Calculated properties

MgSc3In2 in P-3m1, (10-10) surface, 12.9 Å film by HISS (remark: doubtful: it includes the strain energy of another functional's geometry) => surface energy 1.28 J/m²
CsGaBiH in #156, V_{Ga} (q = 0), 36-atom cell by HSE06 => calculated gap between filled and empty levels 0.000 eV
Sr2MgPd3Ge4 in #115, V_{Ge} (q = 0) (site 1 of 3), 30-atom cell by r2SCAN => mean outward shift of the defect site's first shell of neighbours -0.013 Å, largest shift of a host atom 0.073 Å
Zr4AlAs in #124, (101) surface plane, 6.3 Å film by HSE06 (remark: doubtful: it includes the strain energy of another functional's geometry) => surface energy 1.87 J/m²
Pt4Ni3PdAu4Ga4 in #107 by HSE06 => formation energy -0.39 eV per atom
CoPt3Ni4 in Cm, Ga substituting for Pt (site 3 of 3), 1 in 12 by PBEsol => lattice constant a 15.15 Å, lattice constant b 3.692 Å, lattice constant c 3.596 Å, mean distance from the doped site to its 12 nearest neighbours 2.567 Å, change in volume per atom -0.603 %
Ca3Pd2In3Ge in #157, In_{Ca} (q = 0), 27-atom cell, from the pure elements by r2SCAN => formation energy 1.15 eV
KLuO2 in #166, V_{O} (q = 0), 28-atom cell, from the pure elements by PBEsol => formation energy 6.66 eV
Mg4YCu2 in #166 by HSE06 => calculated band gap 0.00 eV
HfIr6Ga5 in #71, Ir_{Ga} (q = 0) (next to 4 Ga, 2 Hf and 8 Ir), 24-atom cell, from the pure elements by r2SCAN => formation energy 2.51 eV
HfNb3CN2 in #44 by r²SCAN+rVV10 => formation energy -1.16 eV per atom
Hf3Pt2PdZnIn2, (010) film, about 13 Å thick ({10-10} on the underlying hexagonal axes), with Cd for the outermost In by PBEsol => work function 4.23 eV